{"compound": "amorphous Ga-Zn oxide (Ga:Zn = 1:5)", "system": "Zn atom (bonded to 4 O at 1.94 to 2.05 Å) (the lower in coupling of 2 such), defect-free, quenched sample 6", "method": "DFT (r2SCAN)", "remark": "such values missed their lab check; a learned potential made the glass", "C_Q(⁶⁷Zn) [MHz]": -19.4, "ηQ": 0.79}
{"compound": "single arsenic vacancy near the interface of fully strained In₀.₅Al₀.₅As on (001)-oriented In₀.₅Ga₀.₅As", "system": "2.2 Å into the In0.5Al0.5As from interface 1, at a site bonded to 2 Al + 2 In", "method": "hybrid DFT (HSE06)", "remark": "one site in one model; the defect moves or rebonds away from this site", "net magnetic moment (spin only) in charge state -3 [μ_B]": 0.00, "shortest distance between neighbouring atoms across the vacancy, Al-In, charge state -3 [Å]": 2.67}